| Crystal | Space group | Case | Functional | Net moment [μB per atom] | measured |
|---|---|---|---|---|---|
| UPb2 | Cmmm | - | DFT-HSE06 | 1.00 | - |
| Co2Pd3 | Cmmm | magnetic ordering: 120° spiral | DFT-HSE06 | 0.00 | - |
| GdScCu4 | P21/m | - | DFT-HSE06 | 1.25 | - |
| Fe4PtPd | F-43m | +2% uniaxial strain along [001], other dimensions held | DFT (LDA) | 1.62 | - |
| Al3PtFe2 | P4/mmm | uniaxial [100] strain of -1% | r²SCAN+rVV10 | 0.09 | - |
| CoCu | R-3m | at 10 GPa | WC | 0.76 | - |
| Ag3Mn | I4/mmm | fixed MnPd3 cell | DFT-r2SCAN | 1.10 | - |
| CoPt2W | Cmcm | - | DFT-r2SCAN | 0.38 | - |
| LuMnAl | Imma | - | DFT-PBEsol | 0.00 | - |
| UCsF6 | R-3 | - | SOGGA | 0.12 | - |
| C6H12CuN2O8 | P-1 | - | vdW-DF-cx | 0.03 | - |
| Ni4PtRu2Mn | P4/mmm | - | PBEsol+SOC | 0.21 | - |
| CrNb2Ta3C6 | P3m1 | uniaxial [1-100] strain of -3% | MS-PBEl | 0.17 | - |
| Fe13Ge3 | Pm-3m | +0.75% (001) biaxial strain | DFT-HSE06 | 2.22 | - |
| La2NiVO6 | R-3 | at 3 GPa | DFT-PBEsol | 0.10 | - |
| C38-type AlMnGe | - | - | optB88-vdW | 0.58 | saturation moment per atom 0.567 μB (Cu2Sb type, spontaneous moment) |